## H2O2* → 2 OH* on Cl-precovered Rh(111) (6.0 Cl/nm²), supercell area of 1.01 nm²
RPBE//rev-vdW-DF2 results
remark: the saddle has no imaginary mode on a rigid slab; the saddle is mainly another motion than the bond's breaking; the clean surface's value is doubtful
energy of the transition state less that on the clean surface, both relative to the gas: 0.11 eV

## reaction MoHCp(CO)3* → MoH(cyclo[CCHCHCHCH])(CO)3* + H* on Mo(110) precovered with 1.7 (Cp) per nm², supercell area of 1.75 nm²
rev-vdW-DF2 results
remark: this method missed its lab check on clean surfaces' barriers; the barrier may be too high, as the path starts above the reactants' lowest state; the clean surface's value is doubtful; it binds differently on the clean surface
energy of the transition state less that on the clean surface, both relative to the gas: -0.05 eV

## the reaction Ru(MeCp)2* → Ru(cyclo[C(CH2)CHCHCHCH])(MeCp)* + H* on Ru(0001) precovered with 7.5 CO per nm², 1.59 nm² cell
RPBE//rev-vdW-DF2 results
energy of the transition state less that on the clean surface, both relative to the gas: 0.97 eV

## Si2H6* → SiH3SiH2* + H* on Cl-precovered, Si-terminated NiSi2(111) (9.5 Cl/nm²), supercell area of 1.15 nm²
rev-vdW-DF2 results
remark: this method missed its lab check on clean surfaces' barriers; the surface itself rearranges; the layer rearranges into a higher form than its reference, and a lower one may exist; it binds differently on the clean surface
energy of the transition state less that on the clean surface, both relative to the gas: 1.10 eV

## the reaction SiHCl3* → SiCl3* + H* on Co/Si-terminated CoSi(100) precovered with 1.9 (Cp) per nm², 1.56 nm² cell
optB88-vdW//rev-vdW-DF2 results
remark: the same calculation in rev-vdW-DF2 missed its lab check on clean surfaces' barriers; it binds differently on the clean surface; the clean surface's cell may differ in width; the clean surface's value is doubtful
energy of the transition state less that on the clean surface, both relative to the gas: 0.80 eV

## the reaction Si2Cl6* → SiCl2SiCl3* + Cl* on Si-terminated NbSi2(10-12) precovered with 13.7 Si per nm², 1.53 nm² cell
RPBE//rev-vdW-DF2 results
remark: the layer has a lower arrangement that the search missed; it binds differently on the clean surface
energy of the transition state less that on the clean surface, both relative to the gas: -0.21 eV

## the reaction AlH(CH3)2* → AlH(CH3)* + CH3* on Al/Sc-terminated Al3Sc(111) precovered with 2.5 (MeCp) per nm², 2.03 nm² cell
rev-vdW-DF2 results
remark: this method missed its lab check on clean surfaces' barriers; the surface itself rearranges; may include a further rebuilding of the surface; the clean surface's cell may differ in width
energy of the transition state less that on the clean surface, both relative to the gas: 0.50 eV

## reaction Ir(C2H4)2(Cp)* + O* → Ir(cyclo[CCHCHCHCH])(C2H4)2* + OH* on Ir(211) precovered with 7.7 O per nm², supercell area of 1.82 nm²
RPBE//rev-vdW-DF2 results
remark: the barrier may be too high, as the path starts above the reactants' lowest state; it binds differently on the clean surface; the clean surface's cell may differ in width
energy of the transition state less that on the clean surface, both relative to the gas: 2.89 eV